DFT results

| Compound | Space group | System | Method | Remark | Electron affinity [eV] | experiment |
|---|---|---|---|---|---|---|
| CdHg₂Te₃ | No. 156 | (112̄0)-oriented surface, d_slab = 9.2 Å | r2SCAN meta-GGA | - | 4.10 | - |
| HfC | No. 186 | (112̄0)-oriented surface, d_slab = 5.7 Å | DFT-LDA | - | 3.36 | - |
| CdBiO₂Cl | - | neutral vacancy on the cadmium sublattice (V_Cd) in a sheet, 20-atom simulation cell | DFT (PBEsol) | - | 5.88 | - |
| GaAlSe₃ | No. 8 | (010)-oriented surface, d_slab = 5.7 Å | DFT (PBEsol) | - | 4.45 | - |
| SnBiSbTe₄ | No. 11 | two-dimensional (2D) nanosheet, thickness of 2 layers | DFT-LDA | - | 4.53 | - |
| WMoSe4 | C2/m | sheet, 2 layers | DFT-LDA | - | 4.15 | - |
| ordered In₀.₅Ga₀.₅Se | No. 156 | two-dimensional (2D) nanosheet, 1L | HSE06@PBE | doubtful | 3.96 | - |
| B1 BaO | - | (001)-oriented surface, d_slab = 8.4 Å | r2SCAN+D3(BJ) | - | 0.79 | BaO (Fm-3m): electron affinity = 1 eV (single crystal, approximate value, optical) |
| IrSbTe | No. 29 | (010)-oriented surface, d_slab = 12.8 Å | HSE06@PBE | - | 4.42 | - |
| Si | - | (110)-oriented surface, 5.8 Å film with H-terminated surfaces | rev-vdW-DF2 | - | 3.26 | - |
| ordered Sc₀.₈Al₀.₂N | No. 87 | (110)-oriented surface, d_slab = 9.8 Å | DFT (PBEsol) | - | 2.86 | - |
| CaC₂ | No. 139 | (001)-oriented surface, d_slab = 6.3 Å | DFT (PBEsol) | - | 3.81 | - |
| MgInAlO₄ | No. 160 | (112̄0)-oriented surface, d_slab = 5.0 Å | PBE+D3(BJ) | - | 3.88 | - |
| YScAl₂N₄ | No. 166 | (112̄0)-oriented surface, d_slab = 6.2 Å | DFT (PBEsol) | - | 2.16 | - |
| M'-type YTaO₄ | - | (010)-oriented surface, d_slab = 10.8 Å | DFT (PBEsol) | - | 3.49 | - |
| NaNCO | No. 160 | (112̄0)-oriented surface, d_slab = 6.9 Å | DFT (PBE) | - | 1.50 | - |